Simulation summary

## bixbyite O3Y2, substitutional Fe on the Y site (Fe_Y), charge +2, spin 3/2, on the Y site with 6 O at a mean 2.28 Å, about S6 symmetry, nucleus: Fe with 6 O at 1.94 Å, part of the defect and with the most spin
DD-PBE0 on HSE06 geometries results
net spin on the atom (in its Voronoi cell): 3.344 electrons